Formula  Space group  Method  Bulk modulus [GPa]
Ca₂IrO₄  I4/mmm, tetragonal  SevenNet-l3i5 (machine-learned potential)  153
Ta₄Pd₃Pt  Fmm2, orthorhombic  MACE-MPA-0 (machine-learned potential)  210